Computed values

DFT (PBEsol) run on S at the asymmetric 35.4° grain boundary (1 -4 1)/(-11 -4 5) (Σ27) in L12 Al3Sc, lowest arrangement found, 1.88 solute atoms per nm² (remark: not checked against measurements; the solute changed the boundary's structure; a lower structure may exist) finished: avg. per-solute segregation energy (ref. ground-state site in bulk Al3Sc, negative = attractive) = -3.60 eV